Simulation summary

Task: estimate the B2GP-PLYP-D3(BJ)//ωB97X-D3(BJ) result for the gas-phase dissociation Ti(NH2)2(NMe2) → Ti(NH2)2 + NMe2 (remark: not checked against measurements).
Answer: bond dissociation energy at 0 K 3.67 eV

Task: estimate the ωB97M-V//ωB97X-D3(BJ) result for the gas-phase dissociation ZnEt(NHMe) → ZnEt + NHMe (remark: not checked against measurements).
Answer: bond dissociation energy at 0 K 3.18 eV